Computed values

| Crystal | Case | Theory | Remark | Dispersion (1 s.d.) of indium 3d core-level shifts among the 13 such sites occupied by indium [eV] |
|---|---|---|---|---|
| amorphous InGaZnO4 of low density (4.75 g/cm³) | metal atom (of those within 4 Å) whose 1s level changes most at an O vacancy (charge +2) | LAK ΔSCF on r2SCAN geometries | not checked against measurements; a learned potential made the glass; some sites aren't minima in HSE06; some sites include a lasting rearrangement of the glass | 0.30 |